Computed values

1. SnSbSe (space group Pnna), on the lattice of SnAsSe: r²SCAN+rVV10 electron effective mass 0.25 m_0
2. InBAsSb (space group P4/mmm): PET-MAD-S 1.6 (machine-learned potential) ΔHf 0.8 eV atom⁻¹
3. Al4In2P3Sb3 (space group P3m1, No. 156): GGA-PBEsol volume 26 Å³ per atom
4. ScNiO3 (space group Pnma), no spin: r²SCAN volume 9 Å³ per atom
5. C5H7N3O3 (space group P21/c, No. 14): r²SCAN+D3(BJ) calculated E_gap 2.3 eV
6. Ru2Si (space group P-62m): GGA-PBEsol (remark: doubtful: two programs disagree under PBEsol) extinction coefficient at 589 nm 4.120, extinction coefficient at 193 nm 1.972
7. SnZn5Ru6 (space group Cmmm, No. 65): GGA-PBEsol volume 14 Å³ per atom
8. PtNiFe2Ge8 (space group Immm, No. 71): HSE (remark: doubtful: it includes the strain energy of another functional's geometry) ΔHf 0.1 eV atom⁻¹